ordered Sn₀.₅Si₀.₅O₂ (Cmmm) (+3% biaxial strain in the (010) plane) was studied in PBE, where its maximum first-shell bond length around silicon equals 1.913 Å and its strain perpendicular to the (010) plane equals -0.599 %.

Mo3WSi8 (Immm) (+0.5% biaxial strain in the (010) plane) was studied in r2SCAN, where its maximum first-shell bond length around silicon equals 2.642 Å and its strain perpendicular to the (010) plane equals -0.169 %.

SiGe5N8 (Pm) (+0.8% biaxial strain in the (001) plane) was studied in r2SCAN, where its maximum first-shell bond length around silicon equals 1.790 Å and its strain perpendicular to the (001) plane equals -0.671 %.

Within PBE, CoNi₃Si₈ (Cmmm) (+2% uniaxial strain along [001]) is found to have a maximum first-shell bond length around silicon of 2.712 Å and a mean transverse normal strain of -0.579 %.

GeSiN₂O (P2₁) (+1.5% biaxial strain in the (100) plane) was studied in PBE, where its maximum first-shell bond length around silicon equals 1.752 Å and its strain perpendicular to the (100) plane equals -0.848 %.

Ru₅NiGe₃Si₃ (Imm2) (+1.6% uniaxial strain along [010]) was studied in r2SCAN, where its maximum first-shell bond length around silicon equals 3.020 Å and its mean transverse normal strain equals -0.576 %.

TaTi₂VSi₄ (Pmm2) was studied in PBEsol, where its maximum first-shell bond length around silicon equals 2.986 Å.

IrCoSi2 (P21) (-1.2% uniaxial strain along [001]) was studied in PBE, where its maximum first-shell bond length around silicon equals 2.938 Å and its mean transverse normal strain equals 0.457 %.

Within LDA, ZrTiGeSi₃ (C2) (+1% biaxial strain in the (001) plane) is found to have a maximum first-shell bond length around silicon of 3.326 Å and a strain perpendicular to the (001) plane of -0.300 %.

Within PBEsol, Ta₅HfC₃Si₃ (Cm) (-2% biaxial strain in the (001) plane) is found to have a maximum first-shell bond length around silicon of 3.070 Å and a strain perpendicular to the (001) plane of 1.873 %.

C54 TiSi₂ (Fddd) (at 6 GPa) was studied in r2SCAN, where its maximum first-shell bond length around silicon equals 2.752 Å and its volume change equals -3.707 %.

Within PBEsol, orthorhombic MgSiO₃ perovskite (+0.75% uniaxial strain along [100]) is found to have a maximum first-shell bond length around silicon of 1.805 Å and a mean transverse normal strain of -0.171 %.

SnSi3O8 (C2) (-2% biaxial strain in the (001) plane) was studied in PBE, where its maximum first-shell bond length around silicon equals 1.641 Å and its strain perpendicular to the (001) plane equals 0.271 %.

Within PBEsol, Li4SiGeO6 (Cm) (+1.2% uniaxial strain along [001]) is found to have a maximum first-shell bond length around silicon of 1.701 Å and a mean transverse normal strain of -0.306 %.

Within PBEsol, Al₈C₃Si₃ (Cm) (+3% biaxial strain in the (001) plane) is found to have a maximum first-shell bond length around silicon of 3.000 Å.

ZrTi₃Si₂Ge₂ (Pm) (at 12 GPa) was studied in r2SCAN, where its maximum first-shell bond length around silicon equals 2.764 Å and its volume change equals -7.030 %.

ordered W₀.₅Mo₀.₅Si₂ (P2) (+2% biaxial strain in the (001) plane) was studied in PBEsol, where its maximum first-shell bond length around silicon equals 2.707 Å and its strain perpendicular to the (001) plane equals -0.895 %.

Within PBE, ordered TiSi₀.₅Ge₀.₅ (Pmmm) (+3% biaxial strain in the (001) plane) is found to have a maximum first-shell bond length around silicon of 2.880 Å and a strain perpendicular to the (001) plane of -4.934 %.

Within PBEsol, SiC (Cm) (-0.8% uniaxial strain along [010]) is found to have a maximum first-shell bond length around silicon of 1.951 Å and a mean transverse normal strain of 0.189 %.

Within PBEsol, Ti3ZrSi4 (Pmmm) (+1.6% biaxial strain in the (010) plane) is found to have a maximum first-shell bond length around silicon of 2.896 Å and a strain perpendicular to the (010) plane of -2.156 %.

PtNiSi₂ (Pmn2₁) (at 6 GPa) was studied in PBEsol, where its maximum first-shell bond length around silicon equals 2.696 Å and its volume change equals -3.018 %.

Within PBEsol, Ge3SiO8 (C2/m) (-2.4% uniaxial strain along [100]) is found to have a maximum first-shell bond length around silicon of 1.821 Å and a mean transverse normal strain of 0.738 %.

Within PBE, Si5GeN8 (Pm) (+2% biaxial strain in the (001) plane) is found to have a maximum first-shell bond length around silicon of 1.791 Å and a strain perpendicular to the (001) plane of -1.430 %.

Within PBEsol, Sn2SiGeO8 (Pmmm) (+2% biaxial strain in the (001) plane) is found to have a maximum first-shell bond length around silicon of 1.939 Å and a strain perpendicular to the (001) plane of -0.719 %.